transition-state theory on rev-vdW-DF2//r²SCAN+rVV10 gives bis(tert-butylimido)bis(dimethylamido)molybdenum adsorbed on a full inhibitor layer of ethanol (bound by EtOH → C2H5O* + ½ H2; 5.9 per nm²), less one molecule per cell, on clean Mo(110) (1.54 nm² surface unit cell, gas-phase pressure of 10 Pa) (remark: not checked against measurements; the reference layer relaxed to a lower form; with estimated vibrations) a log10 θ$_{eq}$ of the intact molecule at 250 °C, neglecting reactions of -10.4. transition-state theory on rev-vdW-DF2//r²SCAN+rVV10 predicts that tricarbonyl(2,3-dimethylbutadiene)ruthenium adsorbed on a full inhibitor layer of acetylacetone (enol) (bound by Hacac + NH2* → C5H7O2* + NH3; 3.4 per nm²) on amorphous Si$_3$N$_4$ with surface densities of 4.3 NH$_2$ and 4.3 NH per nm² (1.16 nm² surface unit cell, gas-phase pressure of 10 Pa) (remark: not checked against measurements; one patch of a glass that a learned potential made; the slab has a lower form; with estimated vibrations) has a log10 θ$_{eq}$ of the intact molecule at 250 °C, neglecting reactions of -10.3. transition-state theory on rev-vdW-DF2//r²SCAN+rVV10 predicts that dichlorobis(cyclopentadienyl)hafnium adsorbed on a full inhibitor layer of acetic acid (bound by AcOH → C2H3O2* + ½ H2; 7.4 per nm²), less one molecule per cell, on bare W(110) (1.48 nm² cell, gas at 10 Pa) (remark: not checked against measurements; its electronic state is in doubt; with estimated vibrations) has a log10 θ$_{eq}$ of the intact molecule at 250 °C, neglecting reactions of -11.0. transition-state theory on r²SCAN+rVV10 predicts that Mo(CO)6 adsorbed on a full inhibitor layer of trichloro(propyl)silane (bound by Si(nPr)Cl3 + H* → SiC3H7Cl2* + HCl; 2.7 per nm²), less one molecule per cell, on a-Al$_2$O$_3$ (7.2 OH/nm²) (1.11 nm² surface unit cell, gas-phase pressure of 10 Pa) (remark: not checked against measurements; one patch of a glass that a learned potential made; the slab has a lower form; with estimated vibrations) has a log10 θ$_{eq}$ of the intact molecule at 250 °C, neglecting reactions of -5.4. transition-state theory on HSE06-D3(BJ)//r²SCAN+rVV10 gives AsH3 adsorbed on amorphous Si$_2$N$_2$O with surface coverages of 1.7 nm⁻² for NH$_2$, 3.4 nm⁻² for OH and 3.4 nm⁻² for NH (1.18 nm² surface unit cell, gas-phase pressure of 10 Pa) (remark: not checked against measurements; one patch of a glass that a learned potential made; the slab has a lower form) a log10 θ$_{eq}$ of the intact molecule at 250 °C, neglecting reactions of -7.6. transition-state theory on ωB97M-V//r²SCAN+rVV10 gives trimethylaluminium adsorbed on a-HfO$_2$ (6.7 OH/nm²) (1.19 nm² surface unit cell, gas-phase pressure of 10 Pa) (remark: not checked against measurements; one patch of a glass that a learned potential made) a log10 θ$_{eq}$ of the intact molecule at 250 °C, neglecting reactions of 0.0. transition-state theory on rev-vdW-DF2//r²SCAN+rVV10 gives trihydrido(trimethylamine)aluminium adsorbed on bare Ru(0001) (1.01 nm² cell, gas at 10 Pa) (remark: this method missed its lab check on desorption) a log10 θ$_{eq}$ of the intact molecule at 250 °C, neglecting reactions of 0.0. transition-state theory on rev-vdW-DF2//r²SCAN+rVV10 gives acetone adsorbed on clean TiN(100) surface (1.16 nm² surface unit cell, gas-phase pressure of 10 Pa) (remark: not checked against measurements) a log10 θ$_{eq}$ of the intact molecule at 250 °C, neglecting reactions of -5.6. transition-state theory on HSE06-D3(BJ)//r²SCAN+rVV10 predicts that (benzene)(1,3-cyclohexadiene)ruthenium adsorbed on a-SiO$_2$ (4.1 OH/nm²) (1.45 nm² surface unit cell, gas-phase pressure of 10 Pa) (remark: not checked against measurements; one patch of a glass that a learned potential made; the slab has a lower form) has a log10 θ$_{eq}$ of the intact molecule at 250 °C, neglecting reactions of -3.5. transition-state theory on optB88-vdW//r²SCAN+rVV10 gives MoOCl4 adsorbed on NiSi(010) (bare, space group Pnma, shortest axis b) (1.13 nm² surface unit cell, gas-phase pressure of 10 Pa) (remark: not checked against measurements; the slab has a lower form) a log10 θ$_{eq}$ of the intact molecule at 250 °C, neglecting reactions of 0.0. transition-state theory on rev-vdW-DF2//r²SCAN+rVV10 gives MoCl5 adsorbed on a full inhibitor layer of acetic acid (bound by AcOH → C2H3O2* + H*; 3.2 per nm²) on clean C54-TiSi$_2$(001) (1.57 nm² surface unit cell, gas-phase pressure of 10 Pa) (remark: not checked against measurements; the slab has a lower form; with estimated vibrations) a log10 θ$_{eq}$ of the intact molecule at 400 °C, neglecting reactions of -4.4. transition-state theory on r²SCAN+rVV10 predicts that SiCl4 adsorbed on clean Si(100)-p(2×2) with buckled dimers (1.18 nm² surface unit cell, gas-phase pressure of 10 Pa) has a log10 θ$_{eq}$ of the intact molecule at 250 °C, neglecting reactions of -8.4. transition-state theory on optB88-vdW//r²SCAN+rVV10 predicts that tricarbonyl(trimethylenemethane)ruthenium adsorbed on a full inhibitor layer of aniline (bound by aniline + OH* → C6H6N* + H2O; 2.3 per nm²), less one molecule per cell, on hydroxylated monoclinic ZrO2(-111), with 4.5 bridging OH per nm² (1.33 nm² cell, gas at 10 Pa) (remark: not checked against measurements; with estimated vibrations) has a log10 θ$_{eq}$ of the intact molecule at 250 °C, neglecting reactions of -2.5. transition-state theory on r²SCAN+rVV10 predicts that tricarbonyl(trimethylenemethane)ruthenium adsorbed on a full inhibitor layer of bis(dimethylamino)dimethylsilane (bound by SiMe2(NMe2)2 → SiC6H17N2* + ½ H2; 1.2 per nm²) on clean Pt(111) (1.67 nm² surface unit cell, gas-phase pressure of 10 Pa) (remark: not checked against measurements; with estimated vibrations) has a log10 θ$_{eq}$ of the intact molecule at 250 °C, neglecting reactions of 0.0. transition-state theory on optB88-vdW//r²SCAN+rVV10 predicts that MoCl5 adsorbed on a full inhibitor layer of pyridine (bound by pyridine → C5H4N* + ½ H2; 4.7 per nm²), less one molecule per cell, on clean Cu(111) (1.48 nm² surface unit cell, gas-phase pressure of 10 Pa) (remark: not checked against measurements; with estimated vibrations) has a log10 θ$_{eq}$ of the intact molecule at 400 °C, neglecting reactions of 0.0.